Calculated properties

DFT-r2SCAN run on Na7Ti16O32 in I-42m (remark: the magnetic order is undecided) finished: maximum atomic magnetic moment μ_max = 0.24 μ_B, μ_0M = 0.05 T, Fermi-level spin polarization magnitude = 50 %, energy of the lowest non-ferromagnetic order relative to the ferromagnetic state = 1 meV per magnetic atom